{"formula": "AgCuTi4", "sg": "P4/mmm", "case": "at the lattice parameters of Ti4AuAg", "xc": "BEEF-vdW", "density of states within about 0.2 eV of the Fermi level [states/eV per atom]": 0.759}